We ran r2SCAN+rVV10 on the etch step F2(g) → F (near the surface, with no covalent bond to it) + F (on the site's own Si), with none of the surface's bonds parted, where F isn't free, but shares its unpaired electron with O, 2.1 Å away (the first reaction of F2 near the Si-O back bond of (*O)3SiF) on α-cristobalite SiO2(101) with 4.9 single silanols per nm² (1.63 nm² cell) (remark: not checked against measurements; its electronic state is in doubt) and found that its product energy with respect to the separated reactants is 0.36 eV.
We ran PBEsol (partly with r2SCAN force constants) + T-matrix and Boltzmann transport on Ti on Zn's site in ZnInGaO4 (R3m) (ordered model, charge +2, no free-carrier scattering, 1e20 defects/cm³, 300 K, relaxation-time approximation) (remark: the same calculation in r2SCAN missed its lab check on dopants that give free carriers; the defect's scattering is probably a little low; the real, disordered material conducts heat much less well) and found that its frequency below which phonons carry 50% of the heat is 1.4 THz and its Λph at 50% cumulative κph is 220 nm.
We ran r2SCAN on HSE06 geometries on the Si_Hf–V_O complex in monoclinic HfO2 (P2_1/c, No. 14) (charge +1, spin 1/2, on the O site with 3 Hf at a mean 2.08 Å, about C1 symmetry, nucleus: O with 4 Hf at 2.11 to 2.30 Å, 2.11 Å from the atom with the most spin) (remark: this charge is never the stable one) and found that its oxygen-17 quadrupole coupling constant (QCC) is -0.70 MHz and its net spin within the atom's Voronoi cell is 0.014 electrons.